According to DFT (r2SCAN), HfV2Rh9 (space group P-3m1) has a near-Fermi-level density of states (DOS, window half-width ≈ 0.4 eV) of 0.672 states/eV per atom, a maximum zone-centre vibrational frequency of the computational cell of 267.1 1/cm and a mixing energy relative to VRh₃ and HfRh₃ in the Pm3̄m structure of 8.368 meV atom⁻¹.

According to SOGGA, CdZnSrGeSi (space group C2, no. 5) has a near-Fermi-level density of states (DOS, window half-width ≈ 0.4 eV) of 0.277 states/eV per atom.

At the DFT-LDA level, Ta₂CN (space group Amm2, no. 38) shows a near-Fermi-level density of states (DOS, window half-width ≈ 0.4 eV) of 0.344 states/eV per atom.

At the vdW-DF-C09 level, Re2NiSn3 (space group Cmmm) shows a near-Fermi-level density of states (DOS, window half-width ≈ 0.4 eV) of 0.560 states/eV per atom.

At the DFT (r2SCAN) level, Ru4ZrGe3 (space group Im-3m) shows a near-Fermi-level density of states (DOS, window half-width ≈ 0.4 eV) of 0.299 states/eV per atom, a maximum zone-centre vibrational frequency of the computational cell of 273.3 1/cm and a mixing energy relative to RuGe and RuZr in the Pm3̄m structure of -43.65 meV atom⁻¹.

According to DFT (PBEsol), perovskite-type Rh₃SmB has a near-Fermi-level density of states (DOS, window half-width ≈ 0.4 eV) of 1.932 states/eV per atom, a spin polarization around the Fermi energy of 72.91 % and a max. atomic spin moment m_s of 5.161 μ_B.

According to PBEsol+SOC, TiZr₂Te₆ (space group R3̄, no. 148) has a near-Fermi-level density of states (DOS, window half-width ≈ 0.4 eV) of 0.480 states/eV per atom.

According to r²SCAN+SOC, In₆CdZn₂W₃ (space group Fmmm, no. 69) (using the W₃Zn₂CdAl₆ cell parameters) has a near-Fermi-level density of states (DOS, window half-width ≈ 0.4 eV) of 0.133 states/eV per atom.

According to DFT (r2SCAN), SnCu₃ (space group Pm3̄m, no. 221) has a near-Fermi-level density of states (DOS, window half-width ≈ 0.4 eV) of 0.274 states/eV per atom and a maximum zone-centre vibrational frequency of the computational cell of 219.8 1/cm.

At the DFT (PBEsol) level, RhMo₂Nb₂Ta (space group I4mm, no. 107) (P = 12 GPa) shows a near-Fermi-level density of states (DOS, window half-width ≈ 0.4 eV) of 0.667 states/eV per atom.

According to DFT (r2SCAN), Al₅In₂N₄As₃ (space group Cm, no. 8) (using the In₂Ga₅N₄As₃ cell parameters) has a near-Fermi-level density of states (DOS, window half-width ≈ 0.4 eV) of 0.065 states/eV per atom.

At the HISS+SOC level, Mo₂W₂Si₇Ge (space group I4mm, no. 107) (P = 3 GPa) shows a near-Fermi-level density of states (DOS, window half-width ≈ 0.4 eV) of 0.056 states/eV per atom.

At the BEEF-vdW level, Ba2Ca2GaSn (space group P-1) shows a near-Fermi-level density of states (DOS, window half-width ≈ 0.4 eV) of 0.810 states/eV per atom and a mixing energy relative to BaCaGa and BaCaSn in the C2/m structure of -7.178 meV atom⁻¹.

At the PBEsol+SOC level, Pd₂Ta (space group Cmcm, no. 63) shows a near-Fermi-level density of states (DOS, window half-width ≈ 0.4 eV) of 0.589 states/eV per atom.

According to hybrid DFT (HSE06), Sr₂N₂H (space group C2/c, no. 15) has a near-Fermi-level density of states (DOS, window half-width ≈ 0.4 eV) of 0.193 states/eV per atom.

According to hybrid DFT (HSE06), Ba2CaSi6 (space group R-3) has a near-Fermi-level density of states (DOS, window half-width ≈ 0.4 eV) of 0.150 states/eV per atom.